- quartz (SiO₂) (space group P3₂21, No. 154), pair made of a P dopant on a Si site and a Mg dopant on a Si site (P_{Si}–Mg_{Si}), net spin 1 μB at charge +2 and 0 μB at charge +1: HSE06 (remark: it has rearranged away from the named sites; such values missed their lab check) PL FWHM (0 K, electron capture, initial charge +2) 0.67 eV
- displacement of 3 H₂O from [Pb(C₂H₇NO)(H₂O)₄]²⁺(aq) by C₂H₇NO(aq) to form [Pb(C₂H₇NO)₂(H₂O)]²⁺(aq), ligand, in any protonation state: ethanolamine: r²SCAN-D4/SMD//B3LYP-D4 with no outer waters (remark: the same calculation in ωB97M-V/SMD missed its lab check; the method's mean absolute error on like measurements is 10.1 log units) log₁₀ K_bind (25 °C) 4.8
- dissociation of adsorbed N₂H₄ into 2 adsorbed NH₂ on Ir(111) with 2.9 preadsorbed PF₃ per nm², 1.03 nm² cell: optB88-vdW//rev-vdW-DF2 (remark: the same calculation in rev-vdW-DF2 missed its lab check on clean surfaces' barriers; the barrier may be too low, as DFT didn't follow the whole path) Ea from the adsorbed reactant 0.28 eV, reverse activation barrier from the separately adsorbed products 1.28 eV, ΔEa,app (covered − clean), with gas-phase reference states -0.04 eV
- Si₀.₅Ge₀.₅(100)-(2×1):Cl (one Cl per dimer atom), etch step H(g) → H (on the site's neighbour Si), with the surface's Ge-Si parted (the first reaction of H• near the Ge-Si back bond of (*Si)2(*SiCl)GeCl), near the site: one Si that starts bonded to Si at 2.34, Ge at 2.39, Ge at 2.40 and Ge at 2.40 Å, 1.22 nm² cell: r²SCAN+rVV10 (remark: its k-points omit Γ, so the gap may be too wide; one random arrangement of the alloy) highest occupied orbital energy of the initial slab on the absolute vacuum scale -6.30 eV, vacuum-referenced lowest unoccupied eigenvalue of the slab prior to the step -4.82 eV
- SiO2 on Si0.75Ge0.25(110) strained to Si, O atom (bonded to 2 Si at 1.61 to 1.68 Å with an angle of 140°; 3.3 Å from the defect's centre; 0.8 Å into the amorphous SiO2 from the interface) at a Si dangling bond (backed by three Si, a centre of the Pb family) (charge -1; 0.5 Å into the Si0.75Ge0.25 from the interface) in a stack: PBEsol ΔSCF on HSE06 geometries (remark: atoms' shifts narrowly missed their lab check; one small model of the interface) O 1s core-level shift relative to the same atom in the defect-free structure -0.47 eV, initial-state component of the O 1s CLS vs. the same atom in the defect-free cell -0.45 eV, final-state contribution to the O 1s core-level shift relative to the same atom without the defect -0.02 eV
- Ge(111), with one F on each top Ge atom, etch step (*Ge)3GeF + HCl(g) → (*Ge)2GeClF + *GeH (HCl breaking the Ge-Ge back bond), 1.25 nm² cell: rev-vdW-DF2//r²SCAN+rVV10 (remark: r2SCAN+rVV10 missed its lab check on barriers) reaction barrier with respect to the adsorbed reactant 1.44 eV, apparent activation barrier relative to the separated reactants 1.32 eV, barrier height for the reverse reaction 0.98 eV, highest overall barrier between any state and a later state on the energy profile 1.44 eV
- N adsorbed on Si/Ti-terminated Ti₅Si₃(0001), 2.1 N atoms/nm², most stable site: rev-vdW-DF2 (remark: this method missed its lab check on pure metals) adsorption energy of N relative to gas-phase NH₃ − 3/2 H₂ (negative = exothermic) -1.73 eV
- regular germanium-germanium bond with extra hydrogen close to the interface between GeO₂ and Ge(001) (model 2), 0.0 Å into the Ge from interface 1: HSE06 (remark: one site in one model; the passivant doesn't stay bonded at the defect) net magnetic moment (spin only) in charge state +1 0.00 μB, distance from the H atom to its nearest bonded neighbor, O, in the +1 charge state 1.004 angstrom, IAO atomic charge of H for the defect in charge state +1 0.40 e
- gallium arsenide GaAs, pair made of a Ga vacancy defect and a Be dopant on a Ga site (Vac_{Ga}–Be_{Ga}), net spin 3 μB at charge -1 and 2 μB at charge -2, in a metastable form at charge -1: DD-r²SCAN (remark: the spin is unsure; the pair isn't bound at some charges; such values missed their lab check) vertical luminescence energy for conduction-band electron capture, initial defect charge -1 0.75 eV, E_abs for hole photoemission to the valence band from q = -1 (vertical) 0.59 eV
- Ni_1 on Mo(100): transition-state theory on r²SCAN+rVV10 with PBEsol's prefactor (remark: this method missed its lab check on barriers; the slab's magnetism may be an artefact) Γ_hop per path in the easiest direction at 25 °C 2.2e-07 s⁻¹, Γ_hop per path in the easiest direction at 100 °C 0.0016 s⁻¹, Γ_hop per path in the easiest direction at 250 °C 41 s⁻¹, Γ_hop per path in the easiest direction at 400 °C 11000 s⁻¹
- IrCl(CO)₃ on Al/Ir-terminated IrAl(110) in the presence of preadsorbed CH₃CH(CH₂)CH₃ (2.0 × 10¹⁴ cm⁻²), 1.02 nm² cell: rev-vdW-DF2 (remark: a bond is so stretched that an adsorbate may be little more than its pieces; an adsorbed state may be short-lived; it may split as it lands) length of the longest C-O bond within the adsorbed species 1.20 angstrom
- amorphous In-Ga-O with In:Ga = 1:5, Ga atom (bonded to 4 O; 3.22 Å from the defect) at an O vacancy (charge +2; the missing O was bonded to 3 Ga; nearest metals Ga at 2.2 Å, Ga at 2.6 Å, Ga at 2.9 Å, Ga at 3.1 Å and Ga at 3.1 Å): LAK on r²SCAN geometries (remark: such values missed their lab check; a learned potential made the glass) ⁷¹Ga QCC (C_Q) 15.5 MHz
- amorphous In-Ga-O with In:Ga = 1:2, 108 O atoms, defect-free, quenched sample 7: LAK on r²SCAN geometries (remark: such values missed their lab check; a learned potential made the glass) average absolute nuclear quadrupole coupling constant C_Q of ¹⁷O across all sites 4.25 MHz, mean oxygen-17 quadrupolar coupling magnitude C_Q for the 82 atoms with 3 metal nearest neighbours 4.67 MHz, mean oxygen-17 quadrupolar coupling magnitude C_Q for the 24 atoms with 4 metal nearest neighbours 2.72 MHz
- amorphous 2:3:1 indium-gallium-zinc oxide, O atom (bonded to 1 In and 2 Ga; 2.71 Å from the defect) at interstitial H (charge -1; as a hydroxyl; nearest metals Ga at 2.3 Å, In at 2.7 Å, In at 2.8 Å, In at 3.1 Å and Ga at 3.2 Å): r2SCAN (remark: not checked against measurements; a learned potential made the glass; it may ionize in a larger cell; metals trap two of the electrons, and in HSE06 such forms are almost never as stable as charge +1; without the cell's charged background, about 0.2 eV higher per unit of positive charge; with the core hole its sign may differ) initial-state O 1s core-level binding energy shift relative to the O average in the defect-free film -0.15 eV, initial-state O 1s core-level binding energy shift relative to the same atom in the defect-free structure 0.16 eV
- anatase TiO₂ (space group I4₁/amd, No. 141), vanadium dopant on a Ti site, charge 0, spin 1/2, about Cs symmetry, nucleus: Ti with 6 O at 1.90 to 1.99 Å, 3.77 Å from the atom with the most spin, mean of 2 alike: HSE06 (remark: not checked against measurements) ⁴⁷Ti QCC 6.75 MHz, η_EFG 0.70
- the reaction Hacac* → acac* + H* on Al/Cu-terminated θ-CuAl2(101), Hacac: acetylacetone (enol), acac: acetylacetonate: r²SCAN+rVV10//rev-vdW-DF2 (remark: the same calculation in rev-vdW-DF2 missed its lab check) Ea from the adsorbed reactant 0.37 eV, apparent activation barrier, referenced to the gas-phase reactant -1.05 eV
- gallium nitride GaN, pair made of a Ga self-interstitial and a Cd dopant on a Ga site (Gaᵢ–Cd_{Ga}), charge +1, spin 1/2, about Cs symmetry, nucleus: N with 4 Ga at 1.94 to 1.95 Å, 4.88 Å from the atom with the most spin: PBEsol on HSE06 geometries (remark: this charge is never the stable one) a_iso(¹⁴N) 5.26 MHz, dipolar hyperfine coupling T of ¹⁴N (A∥ = A_iso + 2T) 0.35 MHz, Voronoi atomic spin population ρ 0.009 electrons
- decomposition step of surface-bound cyclic C(CH₂CH₃)(SiH₃)CHCHCHCH to cyclic C(CH₂CH₃)(SiH₂)CHCHCHCH plus adsorbed H on Co/Si-terminated CoSi₂(110): rev-vdW-DF2 (remark: this method missed its lab check; the barrier may be too low, as DFT didn't follow the whole path; it probably has a faster way to split) Ea from the adsorbed reactant 0.99 eV, apparent activation barrier, referenced to the gas-phase reactant -0.56 eV
- the aqueous cleavage of the Si-N bond of Si(CH3)3-NHSiH3 (a cluster model of SiCN) by HF with HCl, 3 further explicit waters, etchant at 1 mol/L, its parts already together, direct path with no adduct: ωB97M-V/SMD//B3LYP-D4 (remark: this method missed its lab check; ωB97M-V's Si-N barriers are far below those from measured etch rates) gas-phase electronic energy component of the Gibbs free energy of activation at 25 °C 78.0 kJ/mol, solvation part of ΔG_act (continuum model, T = 25 °C) -47.3 kJ/mol, vibrational zero-point term in the activation Gibbs energy at T = 25 °C 1.4 kJ/mol, thermal enthalpy contribution to the Gibbs free energy of activation at 25 °C -2.4 kJ/mol, entropy term (-TΔS) of the free energy barrier at 25 °C 4.7 kJ/mol
- Si₂N₂O (space group Cmc2₁, No. 36), pair made of a P dopant on a Si site and an Al dopant on a Si site (P_{Si}–Al_{Si}), charge +1, spin 1/2, about C1 symmetry, nucleus: N with 2 Si at 1.76 to 1.77 Å and 1 Al at 1.92 Å, with the most spin: r²SCAN on HSE06 geometries (remark: in a test radical the isotropic part was over 25% off the all-electron value) a_iso(¹⁴N) 38.7 MHz, dipolar hyperfine coupling T of ¹⁴N (A∥ = A_iso + 2T) 31.2 MHz
- substitutional tin (Sn_Ga) near the interface in an amorphous HfO₂-on-InGaZnO₄ stack, both layers amorphous, 1.1 Å into the amorphous InGaZnO4 from interface 1, at a site bonded to 5 O, Fermi level at the VBM of amorphous InGaZnO4, against grey Sn and α-Ga: r2SCAN (remark: one site in one model; a lower state of another sort isn't counted; not checked against measurements) defect formation energy in charge state +1 -0.85 eV
- hexagonal La₂O₃ (space group P3̄m1, No. 164), pair made of a Ge dopant on a La site and an Al dopant on a La site (Ge_{La}–Al_{La}), charge 0, spin 1/2, about C1 symmetry, nucleus: Al with 4 O at 1.77 to 1.86 Å, part of the defect, 3.21 Å from the atom with the most spin: HSE06 (remark: this charge is never the stable one) e²qQ/h of ²⁷Al 11.1 MHz, η_EFG 0.42, Voronoi atomic spin population ρ 0.005 electrons, integrated s spin density inside the atomic PAW sphere 0.001 electrons, PAW-sphere p spin population of the atom 0.003 electrons, d-orbital spin population in the atom's PAW sphere 0.001 electrons
- amorphous Ga-Zn-O with Ga:Zn = 2:1, O atom (bonded to 2 Ga and 2 Zn; 2.76 Å from the defect) at interstitial H (charge -1; as H on metal; nearest metals Ga at 1.5 Å, Zn at 2.4 Å, Ga at 2.5 Å, Ga at 2.9 Å and Ga at 3.3 Å): LAK on r²SCAN geometries (remark: such values missed their lab check; a learned potential made the glass; usually not the lowest form at this charge) oxygen-17 quadrupolar coupling C_Q 2.33 MHz
- one Ne atom on free-standing monolayer 1H-WS2 with a vacancy of one W and three of its S neighbours (cut from the upper face), in its physisorption well on the upper side: HSE06-D3(BJ) on r²SCAN+rVV10 geometries (remark: the defect has reconstructed, with an atom moved to another site) calculated occupied–unoccupied gap at the Brillouin-zone centre (77-atom periodic sheet) 1.39 eV